First-principles data

* Mo3Al [Pm-3n], Nb on Al's site, rich limits set by the pure elements or spontaneous vacancies, ignoring other compounds: optB86b-vdW on r²SCAN geometries (remark: not checked against measurements) heat of solution of bulk niobium at the Mo-rich limit 0.69 eV, heat of solution of bulk niobium at the Al-rich limit 1.60 eV